Computed values

DFT-PBEsol predicts that Sc4GeTe3 [Pm-3m] has a unit-cell edge length a of 5.722 angstrom, a mass density of 5.631 g/cm³ and an avg. NN distance r_NN of 2.861 angstrom. DFT-PBEsol gives Fe2Pd3Ni3 [Pmmm] a unit-cell edge length a of 3.637 angstrom, a lattice parameter b of 3.709 angstrom, a lattice parameter c of 7.342 angstrom, a mass density of 10.18 g/cm³ and an avg. NN distance r_NN of 2.549 angstrom.